DFT results

Hf2PS (No. 187) was studied in GGA-PBEsol, where its calculated band gap equals 0.0 eV.

Within r2SCAN meta-GGA, GaMgCl3 (No. 62) is found to have a density of 2.72 g/cm³ and a cohesive energy of 3.29 eV/atom.

TcHfH (No. 123) was studied in r2SCAN meta-GGA, where its energy of formation equals -0.4 eV per atom.

Within r2SCAN+rVV10 with independent particles and HSE06's gap, where absorption reaches 1 per μm, CuKS (No. 62) (remark: by direct transitions alone, 0.03 eV above the indirect gap) is found to have a photon energy at which absorption reaches 1 per μm of 2.98 eV.

Rh6HfSi3P (No. 187) was studied in the learned potential PET-MAD, at its own relaxed structure and not DFT's, where its volume in a learned potential, at its own relaxed structure equals 13.95 Å³ per atom, its formation energy in a learned potential, at its own relaxed structures equals -0.923 eV per atom and its energy above rivals in a learned potential, at its own relaxed structures equals 45 meV per atom.

IrYGe2 (No. 71) was studied in r2SCAN meta-GGA, where its spin polarisation of the current, negative for the minority spin equals 0.0 %, its lowest plasma frequency of any direction equals 2.30 eV, its highest plasma frequency of any direction equals 4.53 eV, its resistivity times mean free path equals 26.1 10⁻¹⁶ Ω m², its resistivity times mean free path, along the best axis equals 13.4 10⁻¹⁶ Ω m² and its resistivity times mean free path, along the worst axis equals 52.6 10⁻¹⁶ Ω m².

Within r2SCAN+rVV10, Pt2B (No. 194) is found to have a density of 17.55 g/cm³, a cohesive energy of 6.37 eV/atom and a states at Fermi level of 0.608 per eV per atom.

anhydrous magnesium chloride (MgCl2) (No. 58) was studied in r2SCAN+rVV10, where its highest vibration at Γ, without the longitudinal shift equals 322 cm⁻¹, its frequency of the strongest Raman line equals 68 cm⁻¹, its scattering efficiency of the strongest Raman line above 50 cm⁻¹ equals 14.2 10⁻⁹ per cm and steradian, its scattering efficiency of all the Raman lines above 50 cm⁻¹, longitudinal ones aside equals 24.3 10⁻⁹ per cm and steradian and its share of the strongest Raman line in the area of all above 50 cm⁻¹, longitudinal ones aside equals 59 %.

In experiments on SnPtS (orthorhombic), the density is 10.06 g/cm³ (X-ray density). Within r2SCAN+rVV10, SnPtS (No. 146) is found to have a density of 9.94 g/cm³, an energy above competing phases of -118 meV/atom and a cohesive energy of 4.90 eV/atom.

GaLa3N (No. 167) was studied in GGA-PBEsol, where its net moment equals 0.0 μB per atom.

beta-diboron trioxide was studied in r2SCAN meta-GGA, where its ratio of the lattice thermal conductivity in r2SCAN at 300 K in the best direction to that in the worst equals 1.2, its lattice thermal conductivity in r2SCAN at 300 K in the worst direction equals 99.30 W/(m K), its mean width of the phonons, as a share of their frequency, at 300 K by the Boltzmann equation in r2SCAN equals 0.3 %, its lattice thermal conductivity in its best direction at 300 K by the Boltzmann equation in r2SCAN equals 117.34 W/(m K), its free path beyond which half of the heat is carried at 300 K by the Boltzmann equation in r2SCAN equals 163.1 nm and its mean lattice thermal conductivity with one isotope of each element at 300 K by the Boltzmann equation in r2SCAN equals 113.76 W/(m K).

Within vdW-DF3-opt2, SnAsTe (P-3m1) is found to have a net moment of 0.0 μB per atom.

Within the Bethe-Salpeter equation (on r2SCAN's bands), Na3HSe (No. 221) is found to have a binding energy of the lowest singlet exciton by the Bethe-Salpeter equation of 0.526 eV, a height of the first bright exciton above the lowest singlet of 0.000 meV, a total oscillator strength of the first bright exciton of 14.86 per nm³ and a best-polarised oscillator strength of the first bright exciton of 14.9 per nm³.

Dy2CCl2 (No. 164) (temperature: 300) was studied in Boltzmann equation in r2SCAN+rVV10, where its mean lattice thermal conductivity at 300 K by the Boltzmann equation in r2SCAN equals 8.05 W/(m K), its lattice thermal conductivity in its worst direction at 300 K by the Boltzmann equation in r2SCAN equals 1.58 W/(m K), its ratio of the lattice thermal conductivity in r2SCAN with dispersion forces at 300 K in the best direction to that in the worst equals 7.1, its mean width of the phonons, as a share of their frequency, in r2SCAN with dispersion forces at 300 K equals 1.6 % and its share of the lattice thermal conductivity that is tunnelling between modes at 300 K by the Boltzmann equation in r2SCAN equals 1 %.

ZrBe2H2 (P-3m1) was studied in r2SCAN meta-GGA, where its density equals 4.41 g/cm³, its energy above competing phases equals 96 meV/atom, its cohesive energy equals 3.91 eV/atom and its states at Fermi level equals 0.04 per eV per atom.

Within r2SCAN meta-GGA, WLi3O3N (No. 186) is found to have a calculated least direct gap of 4.95 eV.